Computed values

compound  case  theory  remark  harmonic wavenumber [cm-1]
OH-terminated α-cristobalite SiO2(101) with 4.9 single Si-OH groups per nm²  band of the bend of OH bonded to Si (mixed with the Si-O stretch of OH bonded to Si; one mode per cell) at the reacting site after the step O-HfCl3* + H2Se → O-HfCl2(SeH)* + HCl (earlier: HfCl4 binds at O-H and loses Cl as HCl), computational cell 1.6 nm² in area  HSE06-D3(BJ)  such values missed their lab check in r2SCAN+rVV10; the product may have lower forms  1012